Within HSE06 hybrid DFT, the (101) surface of Hf2Au3 (P4/nmm) (10.2 Å film) (remark: doubtful: it includes the strain energy of another functional's geometry) is found to have a surface energy γ of 2.04 J/m2. tetragonal Co3 Fe13 (#123) was studied in HSE06 hybrid DFT, where its formation energy equals -0.15 eV/atom. Within HSE06 hybrid DFT, a (0001) slab of rhombohedral Fe3 Ir1 (#166) (film thickness 5.1 Å) is found to have a magnetization M of 2.51 Bohr magnetons per atom. Within r²SCAN+rVV10, a neutral vacancy on the Ni sublattice (V_{Ni}) (next to 4 Se and 2 Te) in a sheet of Ni2 Se3 Te1 (36-atom cell, chemical potentials of the pure elements) is found to have a defect formation energy of 1.51 eV. As measured, undoped MnPS3 (monoclinic, C2/m) has a band gap of 3.0 eV. A Sn-on-Mn substitution (Sn_{Mn}) in monoclinic manganese thiophosphate (#12) (1 out of 6) was studied in rev-vdW-DF2, where its calculated width of the largest electronic gap close to EF equals 0.746 eV and its calculated gap between the highest occupied and lowest unoccupied levels equals 0.746 eV. Within PET-OMAD-S (machine-learned potential), Li2CdSiTe4 (I-42m) is found to have a cell volume per atom of 29.7 Å³/atom. Within HSE06 hybrid DFT, a (10-10) slab of hexagonal Br3 Fr1 Mn1 (#194) (film thickness 19.8 Å) (remark: not the ground state) is found to have a magnetization M of 1.00 Bohr magnetons per atom. Within r2SCAN meta-GGA, orthorhombic In2 Pd1 Zr1 (#63) is found to have a formation energy of -0.49 eV/atom. trigonal As2 Na1 Pb2 Rb1 (#156) was studied in HSE06 hybrid DFT, where its cell volume per atom equals 32.3 Å³/atom. A (001) slab of monoclinic Au6 Cu5 In1 (#10) (film thickness 13.3 Å) was studied in PET-OMat-S (machine-learned potential), where its surface energy γ equals 1.04 J/m2. Within r2SCAN meta-GGA, a (11-20) slab of rhombohedral F6 Pd1 Zn1 (#148) (film thickness 12.5 Å) is found to have an E_vac − E_VBM of 8.96 eV. monoclinic Br4 In1 K2 Na1 (#10) was studied in HSE06 hybrid DFT, where its calculated width of the largest electronic gap close to EF equals 3.740 eV and its calculated gap between the highest occupied and lowest unoccupied levels equals 3.740 eV. Within r²SCAN+rVV10, a (100) slab of monoclinic Cu1 Ni1 O2 (#12) (film thickness 9.7 Å) (remark: doubtful) is found to have a magnetization M of 0.25 Bohr magnetons per atom. Within r²SCAN+SOC, orthorhombic Cu1 S4 Sb1 Sn1 (#74) is found to have a DOS within ~0.4 eV of EF of 0.217 states/eV per atom. rhombohedral Ag1 Bi1 P2 Se6 (#148) was studied in r²SCAN+D3(BJ), where its electron band mass equals 0.25 mₑ. tetragonal In5 Sc4 Ti1 (#123) was studied in r²SCAN+rVV10, where its calculated VBM–CBM gap equals 0.00 eV.